{"compound": "Sn3HfBa4O12", "space_group": "Im-3m", "method": "SevenNet-0 (machine-learned potential)", "ΔE_f [eV/atom]": -2.54}